DFT results

At the HISS level, GaIn2TeSe2 (P3m1, No. 156) (-0.8% uniaxial strain along [11-20]) shows a computed lowest direct band-gap energy E_dir of 1.007 eV.